Calculated properties

crystal & space group & system & theory & remark & result \\
\hline
Ag$_2$BeGeSe$_4$ & I-4 & - & r²SCAN & - & refractive index n$_⊥$ for polarisation normal to c 2.846; n$_c$ 2.812 \\
Sr3CaPtO6 & R-3c & at 300 K & r²SCAN & - & κ$_{ph}$ 5.6 W/(m·K); isotopically pure lattice thermal conductivity 5.6 W/(m·K); lattice thermal conductivity κ$_L$ for 100 nm grains 4.1 W/(m·K); lattice contribution to the thermal diffusivity 2.3 mm²/s; volumetric heat capacity at constant volume 2.40 MJ/(m³ K); specific-heat-weighted anharmonic phonon linewidth in percent of frequency 1.5 \\
PdSeO$_3$ (palladium selenite) & C2/m & at 300 K & r2SCAN+rVV10 & - & frequency at 50% cumulative lattice thermal conductivity for 100 nm grains 61 cm-1; frequency at 90% cumulative lattice thermal conductivity for 100 nm grains 239 cm-1 \\
MnNb$_4$O$_{12}$ & P1 & at 600 K & r2SCAN+U & - & median MFP of heat-carrying phonons 14 nm; median group speed of heat-conducting phonon modes 3.1 km/s; median phonon lifetime (heat-carrying modes) 3.8 ps \\
Sr3Lu2O6 & I4/mmm & electrons & r2SCAN + spin-orbit coupling & - & thermoelectric power (TEP) at 600 K with doping of 1e+18 per cubic centimetre -510 uV/K; thermoelectric power (TEP) at 600 K with doping of 1e+19 per cubic centimetre -318 uV/K; thermoelectric power (TEP) at 600 K with doping of 1e+20 per cubic centimetre -167 uV/K; thermoelectric power (TEP) at 600 K with doping of 1e+21 per cubic centimetre -64 uV/K \\
ordered Sr$_{0.25}$Ca$_{0.75}$Se & Cmmm & at 300 K & r2SCAN+rVV10 & - & median MFP of heat-carrying phonons 40 nm; median group speed of heat-conducting phonon modes 2.4 km/s; median phonon lifetime (heat-carrying modes) 17 ps \\
Sn3SeS3 & P21/m & - & r2SCAN + spin-orbit coupling & The undoped crystal's own electrons and holes change the coefficient by 10 μV/K or more up to 10¹⁹ per cm³ at 300 K, up to 10²⁰ at 600 K and up to 10²⁰ at 900 K, and the second set's often at heavier doping and lower temperature too. Those values, of which some even have their sign reversed, hang on the overlap, and on giving electrons and holes the same relaxation time. r2SCAN can close a real gap. HSE06 gives these bands a gap of 0.20 eV & 300 K intrinsic carrier concentration 1e+19 cm⁻³; 600 K intrinsic carrier concentration 3.6e+19 cm⁻³; 900 K intrinsic carrier concentration 8e+19 cm⁻³ \\
Sm$_3$BeCrS$_7$ & P6$_3$ & - & r²SCAN & - & avg. on-site spring constant k of Sm 126 N/m; avg. on-site spring constant k of Be 124 N/m; avg. on-site spring constant k of Cr 180 N/m; avg. on-site spring constant k of S 123 N/m \\